[r2SCAN] monoclinic Sc8Pd2Pt (space group C2/m, No. 12): mean Bader basin volume V_Bader of Sc = 14.1 Å^3, mean Bader basin volume V_Bader of Pd = 37.9 Å^3, mean Bader basin volume V_Bader of Pt = 42.6 Å^3
[r2SCAN+rVV10] triclinic C32H16Cl2N8Sn (space group P-1, No. 2): mean Bader basin volume V_Bader of Sn = 10.5 Å^3, mean Bader basin volume V_Bader of C = 9.7 Å^3, mean Bader basin volume V_Bader of N = 15.0 Å^3, mean Bader basin volume V_Bader of H = 6.7 Å^3, mean Bader basin volume V_Bader of Cl = 35.3 Å^3
[r2SCAN] trigonal ScTi3Sn2N2 (space group P3m1, No. 156): mean Bader basin volume V_Bader of Sc = 10.5 Å^3, mean Bader basin volume V_Bader of Ti = 10.2 Å^3, mean Bader basin volume V_Bader of Sn = 26.8 Å^3, mean Bader basin volume V_Bader of N = 12.8 Å^3
[r2SCAN+rVV10] monoclinic C20H22F4O6S2 (space group C2, No. 5): mean Bader basin volume V_Bader of C = 9.7 Å^3, mean Bader basin volume V_Bader of H = 6.3 Å^3, mean Bader basin volume V_Bader of O = 16.6 Å^3, mean Bader basin volume V_Bader of S = 5.6 Å^3, mean Bader basin volume V_Bader of F = 15.3 Å^3
[r2SCAN+rVV10] Na2CeGeTe4 (space group P2/m): mean Bader basin volume V_Bader of Na = 10.2 Å^3, mean Bader basin volume V_Bader of Ce = 21.2 Å^3, mean Bader basin volume V_Bader of Ge = 20.4 Å^3, mean Bader basin volume V_Bader of Te = 46.0 Å^3
[r2SCAN] Rh4Cu3 (space group I4/mmm): mean Bader basin volume V_Bader of Rh = 14.2 Å^3, mean Bader basin volume V_Bader of Cu = 11.1 Å^3
[r2SCAN] orthorhombic RbNa2B6O10Br (space group Pnma, No. 62): mean Bader basin volume V_Bader of Rb = 28.1 Å^3, mean Bader basin volume V_Bader of Na = 9.4 Å^3, mean Bader basin volume V_Bader of B = 1.4 Å^3, mean Bader basin volume V_Bader of O = 15.5 Å^3, mean Bader basin volume V_Bader of Br = 45.9 Å^3
[r2SCAN] orthorhombic Ba(OCN)I (space group Pnma, No. 62): mean Bader basin volume V_Bader of Ba = 26.7 Å^3, mean Bader basin volume V_Bader of C = 6.1 Å^3, mean Bader basin volume V_Bader of O = 17.0 Å^3, mean Bader basin volume V_Bader of N = 19.7 Å^3, mean Bader basin volume V_Bader of I = 49.8 Å^3
[r2SCAN] orthorhombic La2Au2Sn (space group Immm, No. 71): mean Bader basin volume V_Bader of La = 23.4 Å^3, mean Bader basin volume V_Bader of Au = 27.7 Å^3, mean Bader basin volume V_Bader of Sn = 30.0 Å^3
[r2SCAN] Co5ZnGe3 (space group P63/mcm): mean Bader basin volume V_Bader of Co = 11.0 Å^3, mean Bader basin volume V_Bader of Zn = 10.8 Å^3, mean Bader basin volume V_Bader of Ge = 13.4 Å^3
[r2SCAN] orthorhombic K2Ag2GeS4 (space group Fddd, No. 70): mean Bader basin volume V_Bader of K = 21.9 Å^3, mean Bader basin volume V_Bader of Ag = 23.4 Å^3, mean Bader basin volume V_Bader of Ge = 12.9 Å^3, mean Bader basin volume V_Bader of S = 30.3 Å^3
[r2SCAN] tetragonal HfMnGa2 (space group P4/mmm, No. 123): mean Bader basin volume V_Bader of Hf = 14.9 Å^3, mean Bader basin volume V_Bader of Mn = 14.5 Å^3, mean Bader basin volume V_Bader of Ga = 18.1 Å^3
[r2SCAN+rVV10] Sr5PdP (space group P21/m): mean Bader basin volume V_Bader of Sr = 35.2 Å^3, mean Bader basin volume V_Bader of Pd = 55.8 Å^3, mean Bader basin volume V_Bader of P = 46.5 Å^3
[r2SCAN] trigonal CdUTiO6 (space group P-31c, No. 163): mean Bader basin volume V_Bader of Cd = 14.9 Å^3, mean Bader basin volume V_Bader of U = 14.4 Å^3, mean Bader basin volume V_Bader of Ti = 6.9 Å^3, mean Bader basin volume V_Bader of O = 13.6 Å^3
[r2SCAN+rVV10] triclinic C18H10Cl2N4O4 (space group P-1, No. 2): mean Bader basin volume V_Bader of C = 8.6 Å^3, mean Bader basin volume V_Bader of H = 5.8 Å^3, mean Bader basin volume V_Bader of O = 13.6 Å^3, mean Bader basin volume V_Bader of N = 16.1 Å^3, mean Bader basin volume V_Bader of Cl = 29.3 Å^3
[r2SCAN] tetragonal CaPdGaGe2 (space group I4mm, No. 107): mean Bader basin volume V_Bader of Ca = 14.6 Å^3, mean Bader basin volume V_Bader of Pd = 22.7 Å^3, mean Bader basin volume V_Bader of Ga = 19.4 Å^3, mean Bader basin volume V_Bader of Ge = 21.1 Å^3
[r2SCAN+U] tetragonal CrNbF6 (space group I4/mmm, No. 139): mean Bader basin volume V_Bader of Cr = 10.7 Å^3, mean Bader basin volume V_Bader of Nb = 10.5 Å^3, mean Bader basin volume V_Bader of F = 16.4 Å^3
[r2SCAN+U] monoclinic PbCo2(HPO4)(PO4)(OH)·H2O (space group P21/m, No. 11): mean Bader basin volume V_Bader of Pb = 21.2 Å^3, mean Bader basin volume V_Bader of Co = 9.4 Å^3, mean Bader basin volume V_Bader of H = 1.6 Å^3, mean Bader basin volume V_Bader of P = 2.8 Å^3, mean Bader basin volume V_Bader of O = 14.0 Å^3
[r2SCAN+U] monoclinic La2NpO6 (space group C2/m, No. 12): mean Bader basin volume V_Bader of La = 18.0 Å^3, mean Bader basin volume V_Bader of Np = 13.9 Å^3, mean Bader basin volume V_Bader of O = 13.3 Å^3
[r2SCAN+rVV10] Cs3Ge2I4Cl3 (space group Imm2): mean Bader basin volume V_Bader of Cs = 39.6 Å^3, mean Bader basin volume V_Bader of Ge = 17.5 Å^3, mean Bader basin volume V_Bader of I = 50.5 Å^3, mean Bader basin volume V_Bader of Cl = 32.4 Å^3
[r2SCAN+rVV10] monoclinic BaGa2Br8 (space group P2/c, No. 13): mean Bader basin volume V_Bader of Ba = 27.7 Å^3, mean Bader basin volume V_Bader of Ga = 12.5 Å^3, mean Bader basin volume V_Bader of Br = 39.6 Å^3
[r2SCAN+U] trigonal LaScNpO6 (space group P-31c, No. 163): mean Bader basin volume V_Bader of La = 19.6 Å^3, mean Bader basin volume V_Bader of Sc = 8.5 Å^3, mean Bader basin volume V_Bader of Np = 14.0 Å^3, mean Bader basin volume V_Bader of O = 15.5 Å^3
[r2SCAN] orthorhombic Mg14NiSn (space group Amm2, No. 38): mean Bader basin volume V_Bader of Mg = 13.7 Å^3, mean Bader basin volume V_Bader of Ni = 49.3 Å^3, mean Bader basin volume V_Bader of Sn = 48.5 Å^3
[r2SCAN+U+rVV10] monoclinic RbAgCoBr4 (space group P21/m, No. 11): mean Bader basin volume V_Bader of Rb = 29.3 Å^3, mean Bader basin volume V_Bader of Ag = 21.1 Å^3, mean Bader basin volume V_Bader of Co = 13.2 Å^3, mean Bader basin volume V_Bader of Br = 36.4 Å^3